Calculated properties

[a mean-field microkinetic model on RPBE//rev-vdW-DF2 (worse than guessing on published processes)] Rh(100) surface under thermal ALD of Rh with [RhCl(CO)2]2 and CH3OH supplied in turn, doses: 10 Pa for 2 s then 100 Pa for 10 s, with 5 s purges (remark: this model missed its lab check; the model has no sink for the precursor's carbon, so any that stays limits growth; unlimited, CVD-like growth from an endless supply of gas): net Rh growth per cycle (200 °C) = 2.5 atoms/nm², net Rh growth per cycle (300 °C) = 320 atoms/nm², net Rh growth per cycle (400 °C) = 6300 atoms/nm²